Simulation summary

| compound | space group | case | lab value | theory | calculated smallest direct gap [eV] |
|---|---|---|---|---|---|
| CdZnS2 | Cm, No. 8 | - | - | GGA-PBE | 1.564 |
| AsPS3 | C2/m, No. 12 | on the lattice of AsPSe3 | - | HSE06@PBE | 1.264 |
| lutetium tantalate | P-4m2, No. 115 | at 4.5 GPa | - | GGA-PBE | 2.768 |
| wurtzite MgO | P63mc | - | MgO (rocksalt, Fm-3m): band gap = 7.5 eV (approximate value) | RPBE | 3.568 |
| K2HF | P4/mmm, No. 123 | +1% biaxial strain in the (110) plane | - | r²SCAN | 4.541 |
| SnPt2S6 | P-3m1, No. 164 | - | - | HSE | 1.704 |
| InGaAl2O6 | Cm | -0.5% biaxial strain in the (001) plane | - | GGA-PBE | 2.050 |
| zinc germanium nitride | R-3m, No. 166 | - | ZnGeN2 (Pna21): band gap = 3.2 eV | PBE0@PBE | 2.576 |